Computed values

We ran PBEsol ΔSCF on r²SCAN+rVV10 geometries on a surface O atom (bonded to 2 Hf, and to Hf of the adsorbate; 0.6 Å below the adsorbate-free surface's top heavy atom; one of 2 alike) beside the adsorbed product of the step O-Hf(C5H5)(NMe2)2* + H2O → O-Hf(C5H5)(NMe2)(OH)* + HNMe2 (earlier: HfCp(NMe2)3 binds at O-H and loses NMe2 as HNMe2) on hydroxylated monoclinic HfO2(001), with 7.6 bridging OH per nm² (coverage 0.95 per nm²) (remark: its lab check passed, but had no case like this; the product may have lower forms) and found that its O 1s BE (vs. E_vac of the adsorbate-free surface, one-point calibration to experiment) is 535.14 eV and its O 1s binding energy shift relative to the substrate peak is -0.27 eV.